tetragonal InSiGeNbO8 [No. 119] was studied in DFT (PBEsol), where its ΔE_mix vs. I-4m2 InSi2NbO8 and I-4m2 InGe2NbO8 equals 7.727 meV atom⁻¹.